Formula & Symmetry & Method & Result \\
\hline
trigonal LaGeBO5 & #144 & HSE06 & lattice thermal conductivity along a at 300 K by the Boltzmann equation in HSE06 2.52 W/(m K); lattice thermal conductivity along b at 300 K by the Boltzmann equation in HSE06 2.52 W/(m K); lattice thermal conductivity along c at 300 K by the Boltzmann equation in HSE06 4.86 W/(m K); free path beyond which half of the heat is carried at 300 K by the Boltzmann equation in HSE06 24.4 nm; mean lattice thermal conductivity with one isotope of each element at 300 K by the Boltzmann equation in HSE06 3.35 W/(m K); share of the heat-carrying phonons' scattering that is by four-phonon collisions at 300 K by the Boltzmann equation in HSE06 8.5 % \\
Lu2MgS4 & Fd-3m & r²SCAN0 & calculated least direct gap 3.89 eV; calculated band gap with spin-orbit coupling 3.83 eV; density 5.08 g/cm³; energy above competing phases -15 meV/atom \\